First-principles data

According to r²SCAN, AuBaGe2 (001) in Cmcm (4.5 Å film) has a work function of 3.10 eV.

At the LDA level, Bi substituting for Se (site 1 of 5) in a sheet of NbW4S5Se5 (1 in 10) shows a calculated widest gap near the Fermi level of 1.367 eV and a calculated gap between filled and empty levels of 0.000 eV.

According to vdW-DF-cx, CoPtO2 delafossite has a density of states within about 0.4 eV of the Fermi level of 0.272 states/eV per atom.

According to r2SCAN+rVV10, Te substituting for Pb in tetragonal PbTiO3 in P4mm (1 in 8) has a net spin moment of the cell of 2 μB and a largest spin moment on one atom of 0.194 μB.

According to LDA, NiTi2 (001) in I4/mmm (14.4 Å film) has a net magnetic moment of 0.00 μB/atom.

At the r²SCAN level, Ni4PdPt3 (110) in P4mm (3.8 Å film) (remark: doubtful) shows a surface energy of 2.17 J/m2.

According to r²SCAN, Nb2ZrC2 (100) in Immm (8.1 Å film) has a mean distance to the nearest neighbour of 2.140 Å, a distance between the film's outermost nuclei of 6.328 Å and a shortest distance between two atoms of 2.084 Å.

According to PBEsol, the neutral Nb vacancy (site 1 of 2) in TiNb2SiC4 in P3m1 (32-atom cell) has a density of states within about 0.4 eV of the Fermi level of 0.276 states/eV per atom.